First-principles data

r2SCAN+rVV10 with HSE06 band edges run on cubic PtP₂(100) with a cubic ZnAl₂O₄(100) overlayer finished: valence offset (film less substrate) = -2.96 eV, conduction offset (film less substrate) = 1.32 eV
r2SCAN+rVV10 with HSE06 band edges run on cubic AlSb(111)B with a rhombohedral Ga₂O₃(0001) overlayer finished: valence offset (film less substrate) = -3.74 eV, conduction offset (film less substrate) = -0.656 eV
r2SCAN+rVV10 with HSE06 band edges run on tetragonal BaSe₃(100) with a trigonal SnS₂(0001) overlayer finished: valence offset (film less substrate) = -1.19 eV, conduction offset (film less substrate) = -0.767 eV
r2SCAN+rVV10 with HSE06 band edges run on Pmn21 Cu2ZnSiS4(010) on Fm-3m PbF2(111) finished: valence offset (film less substrate) = 1.84 eV, conduction offset (film less substrate) = -0.891 eV